1. dissociation of adsorbed CH₃CH(CH₃)OH into CH₃CH(CH₂)OH* and H* on Ru(0001) bearing 2.9 trimethylenemethane per nm², 1.02 nm² cell, tmm: trimethylenemethane: harmonic transition-state theory on rev-vdW-DF2 (remark: this method missed its lab check on clean surfaces' barriers; may be too fast, as any rise to the separated fragments isn't counted) log10 of the forward rate constant in s⁻¹ at 200 °C -1.5, log10 of the forward rate constant in s⁻¹ at 300 °C 0.6, log10 of the forward rate constant in s⁻¹ at 400 °C 2.0, log10(reaction probability per collision from the gas) at 300 °C, site blocking by the layer ignored -12.4
2. reaction Si2H6* → 2 SiH3* on Rh(111) precovered with 1.3 hfac per nm², 1.57 nm² cell, hfac: hexafluoroacetylacetonate: harmonic transition-state theory on r²SCAN+rVV10//rev-vdW-DF2 (remark: the same calculation in rev-vdW-DF2 missed its lab check on clean surfaces' barriers; it may split as it lands; the path may rise further; only an estimate, as no saddle converged; the slab's lower magnetic state isn't used; further bonds break past the saddle) log10 of the forward rate constant in s⁻¹ at 200 °C 10.6, log10 of the forward rate constant in s⁻¹ at 300 °C 10.7, log10 of the forward rate constant in s⁻¹ at 400 °C 10.8